{"formula": "Mg4Se2STe", "sg": "I-42m", "xc": "r2SCAN", "volume [Å³/atom]": 26.9}
{"formula": "Y4N3", "sg": "R-3m", "case": "under 16 GPa pressure", "xc": "PBEsol", "volume [Å³/atom]": 15.1}